Simulation summary

At the DD-r2SCAN level, Li on Ga's site next to S on N's site in wurtzite GaN [P63mc] (in its lowest form at each charge) (remark: not checked against measurements) shows a defect relaxation volume for q = 0 of 11.8 Å^3, a rate of change of formation energy with (001) in-plane biaxial tensile strain at charge 0 of -269 meV/%, a lowest slope of formation energy vs. tensile strain among defect orientations, uniaxial stress along [100], charge 0 of -102 meV/% and a dE_f/dε for uniaxial stress ∥ [100] (ε > 0 in tension, q = 0, max. over orientations) of -85 meV/%. According to DD-r2SCAN, a nearest-neighbor Si_C–F_C pair in 4H-carborundum (charge-state-specific ground-state geometry) (remark: not checked against measurements) has a defect relaxation volume for q = 0 of 20.5 Å^3, a rate of change of formation energy with (001) in-plane biaxial tensile strain at charge 0 of -316 meV/%, a lowest slope of formation energy vs. tensile strain among defect orientations, uniaxial stress along [100], charge 0 of -209 meV/% and a dE_f/dε for uniaxial stress ∥ [100] (ε > 0 in tension, q = 0, max. over orientations) of 14 meV/%. At the DD-r2SCAN level, a nearest-neighbor Zn_Al–Hf_Al pair in sapphire (aluminum(III) oxide) (charge-state-specific ground-state geometry) (remark: not checked against measurements) shows a defect relaxation volume for q = 0 of 15.4 Å^3, a rate of change of formation energy with (001) in-plane biaxial tensile strain at charge 0 of -473 meV/% and a strain derivative of the defect formation energy under uniaxial tension along [100], charge state 0 of -167 meV/%. According to r²SCAN, a nearest-neighbor H_i–Si_As pair in cubic boron monoarsenide (charge-state-specific ground-state geometry) (remark: not checked against measurements) has a defect relaxation volume for q = 0 of 4.7 Å^3, a biaxial strain coefficient of the defect formation energy ((001) plane, tensile positive), lowest value over all orientations, charge state 0 of -67 meV/%, a largest (most positive or least negative) strain derivative of the formation energy among defect orientations, (001) biaxial tension, q = 0 of -55 meV/%, a lowest slope of formation energy vs. tensile strain among defect orientations, uniaxial stress along [110], charge 0 of -60 meV/% and a dE_f/dε for uniaxial stress ∥ [110] (ε > 0 in tension, q = 0, max. over orientations) of -6 meV/%. At the r²SCAN level, the point defect Pd_Ge in tetragonal germanium(IV) oxide (charge-state-specific ground-state geometry) (remark: not checked against measurements) shows a defect relaxation volume for q = 0 of 4.0 Å^3, a rate of change of formation energy with (001) in-plane biaxial tensile strain at charge 0 of -38 meV/% and a strain derivative of the defect formation energy under uniaxial tension along [100], charge state 0 of -10 meV/%. According to HSE06, B on Be's site next to interstitial H in wurtzite BeO [P63mc] (in its lowest form at each charge) (remark: not checked against measurements) has a relaxation volume for q = -2, EF at the VBM of 15.9 Å^3, a relaxation volume at charge -2, Fermi level at the bottom of the conduction band of -0.1 Å^3, a dE_f/dε_∥ ((001) biaxial strain, tension positive, charge state -2, EF = E_VBM) of -539 meV/%, a strain sensitivity of the defect formation energy under [100] uniaxial tensile stress, signed minimum over orientations (q = -2, Fermi level at VBM) of -255 meV/% and a max. dE_f/dε over orientations (uniaxial stress ∥ [100], tensile ε > 0, q = -2, EF = E_VBM) of -145 meV/%. At the r²SCAN level, carbon trapped by the silicon vacancy in rhodium monosilicide [Pnma] (nearest neighbors of C: 5 Rh) (remark: rough, from a coarse k-mesh) shows a trace of the relaxation volume tensor of -4.4 Å^3. At the r²SCAN level, a nearest-neighbor Si_N–Si_N pair in beta-trisilicon tetranitride (charge-state-specific ground-state geometry) (remark: not checked against measurements) shows a relaxation volume for q = -2, EF at the VBM of 22.8 Å^3, a relaxation volume at charge -2, Fermi level at the bottom of the conduction band of 18.2 Å^3, a dE_f/dε_∥ ((001) biaxial strain, tension positive, charge state -2, EF = E_VBM) of -504 meV/%, a strain sensitivity of the defect formation energy under [100] uniaxial tensile stress, signed minimum over orientations (q = -2, Fermi level at VBM) of -392 meV/% and a max. dE_f/dε over orientations (uniaxial stress ∥ [100], tensile ε > 0, q = -2, EF = E_VBM) of 176 meV/%. At the r²SCAN level, C on N's site next to Ga on Al's site in wurtzite AlN [P63mc] (in its lowest form at each charge) (remark: not checked against measurements) shows a relaxation volume for q = -1, EF at the VBM of 6.1 Å^3, a relaxation volume at charge -1, Fermi level at the bottom of the conduction band of -0.6 Å^3, a dE_f/dε_∥ ((001) biaxial strain, tension positive, charge state -1, EF = E_VBM) of -227 meV/% and a linear coefficient of E_f(ε) for uniaxial stress in the [100] direction, ε > 0 in tension, charge state -1, εF at the VBM of -81 meV/%. At the r²SCAN level, the point defect Pt_i in sinoite (disilicon dinitride oxide) (in the lowest-lying minimum on its diffusion path) (remark: a rival form or path lies close; not checked against measurements) shows a defect relaxation volume for q = 0 of 6.0 Å^3. According to DD-r2SCAN, a nearest-neighbor Ga_Si–Al_Si pair in quartz (silicon(IV) oxide) [P3_221] (charge-state-specific ground-state geometry) (remark: not checked against measurements) has a relaxation volume for q = -1, EF at the VBM of 18.7 Å^3 and a relaxation volume at charge -1, Fermi level at the bottom of the conduction band of -1.9 Å^3. At the r²SCAN level, bromine trapped by the silicon vacancy in nickel monosilicide [Pnma] (bromine with 6 Ni and 2 Si in its coordination shell) (remark: rough, from a coarse k-mesh) shows a trace of the relaxation volume tensor of 10.3 Å^3. According to HSE06, a nearest-neighbor Sr_Hf–Sc_Hf pair in hafnium(IV) oxide [Pca2_1] (charge-state-specific ground-state geometry) (remark: the pair may not be bound; not checked against measurements) has a relaxation volume for q = -3, EF at the VBM of 16.6 Å^3, a relaxation volume at charge -3, Fermi level at the bottom of the conduction band of 12.4 Å^3, a dE_f/dε_∥ ((001) biaxial strain, tension positive, charge state -3, EF = E_VBM) of -292 meV/% and a linear coefficient of E_f(ε) for uniaxial stress in the [100] direction, ε > 0 in tension, charge state -3, εF at the VBM of -24 meV/%. At the r²SCAN level, interstitial I in Ni2Al3 [P-3m1] (another low site, I next to 6 Al and 4 Ni, host Al/Ni displaced off the lattice sites, 0.71 Å from the nearest ideal Al site) (remark: rough, from a coarse k-mesh) shows a trace of the relaxation volume tensor of 19.1 Å^3. According to HSE06, C on Si's site next to Zn on Si's site in diamond cubic Si [Fd-3m] (in its lowest form at each charge) (remark: the spin is unsure) has a defect relaxation volume for q = 0 of -20.4 Å^3, a rate of change of formation energy with (001) in-plane biaxial tensile strain at charge 0 of 157 meV/%, a lowest slope of formation energy vs. tensile strain among defect orientations, uniaxial stress along [110], charge 0 of 33 meV/% and a dE_f/dε for uniaxial stress ∥ [110] (ε > 0 in tension, q = 0, max. over orientations) of 114 meV/%. According to r²SCAN, Ca on La's site next to a vacancy of O in rhombohedral LaAlO3 [R-3c] (in its lowest form at each charge) (remark: rough, as the host's stress is far from linear; not checked against measurements) has a defect relaxation volume for q = 0 of -3.3 Å^3.